Q: What does HISS give for Si on C's site near the interface of nitrided SiO2 on the polar faces of 4H-SiC (6.4 Å into the 4H-SiC from interface 1, the Si face, (0001), of 4H-SiC against nitrided SiO2, at a site bonded to 4 Si) (remark: one site in one model; shallow levels aren't counted)?
A: The stable charge state at the VBM of 4H-SiC is 1 e and the stable charge state for EF at the 4H-SiC conduction band minimum is 0.00 e.